Simulation summary

HSE06@PBE run on Hf3N8Si3 [R3], +1.5% uniaxial strain along [0001] finished: theoretical smallest direct gap = 4.014 eV